DFT results

1. SnSc4Te7 [No. 164]: r2SCAN+rVV10 lowest optical phonon at the zone centre (negative if imaginary) 15.60 cm⁻¹
2. Ag4Cl3Br [No. 121], +1.5% [001] uniaxial strain: DFT (PBEsol) (remark: without LO-TO splitting) top optical phonon 203 cm⁻¹
3. FePtNi10 [No. 12], -2.4% [010] uniaxial strain: MGGAC net moment 0.9 μB per atom
4. KInRuH6 [No. 149]: DFT (PBEsol) lattice constant a 4.695 Å, lattice constant c 6.043 Å, density 3.758 g/cm³, mean distance to the nearest neighbour 1.822 Å
5. LiCuInAlTe4 [I-4]: r2SCAN meta-GGA energy of formation -0.6 eV per atom
6. InGa4Sb5 [Imm2]: PET-OMAD-S (machine-learned potential) energy of formation -0.1 eV per atom
7. hexagonal Ga2S3 [P61], +2% biaxial strain in the (0001) plane: DD-r2SCANH calculated smallest direct gap 3.506 eV [experimental value: unstrained Ga2S3 (Cc): band gap 2.8 eV]
8. SrLaO4 [No. 8]: TM (remark: doubtful: a missing or small moment may come from starting with too little spin, or none) density of states within about 0.2 eV of the Fermi level 1.123 states/eV per atom